{"formula": "Sr2TiVO6", "sg": "P4/mmm", "case": "double counting: following, kelvin: 600", "xc": "PBEsol+DMFT at 600 K, paramagnetic", "DMFT mass renormalization": 2.1, "Sommerfeld parameter γ per f.u. in dynamical mean-field theory (DMFT) [mJ/(mol K²)]": 23.1, "largest persistent on-site moment along one axis in the paramagnetic DMFT solution [μ_B]": 0.7, "maximum root-mean-square z component of the instantaneous local moment in DMFT [μ_B]": 1.57}
{"formula": "Co2Se2BrCl", "sg": "Pmm2", "xc": "PBEsol+DMFT at 600 K, paramagnetic", "DMFT mass renormalization": 1.5, "Sommerfeld parameter γ per f.u. in dynamical mean-field theory (DMFT) [mJ/(mol K²)]": 6.7, "maximum root-mean-square z component of the instantaneous local moment in DMFT [μ_B]": 1.36, "largest persistent on-site moment along one axis in the paramagnetic DMFT solution [μ_B]": 0.2, "gap in the paramagnetic DMFT spectral function [eV]": 0.0}
{"formula": "4H-BaRhO3", "xc": "PBEsol+DMFT at 600 K, paramagnetic", "DMFT mass renormalization": 1.5, "Sommerfeld parameter γ per f.u. in dynamical mean-field theory (DMFT) [mJ/(mol K²)]": 22.3, "maximum root-mean-square z component of the instantaneous local moment in DMFT [μ_B]": 1.38, "largest persistent on-site moment along one axis in the paramagnetic DMFT solution [μ_B]": 0.4, "gap in the paramagnetic DMFT spectral function [eV]": 0.0}
{"formula": "cubic BaMoO3", "xc": "PBEsol+DMFT at 600 K, paramagnetic", "DMFT mass renormalization": 1.7, "Sommerfeld parameter γ per f.u. in dynamical mean-field theory (DMFT) [mJ/(mol K²)]": 9.1, "maximum root-mean-square z component of the instantaneous local moment in DMFT [μ_B]": 1.83, "largest persistent on-site moment along one axis in the paramagnetic DMFT solution [μ_B]": 0.7, "gap in the paramagnetic DMFT spectral function [eV]": 0.0}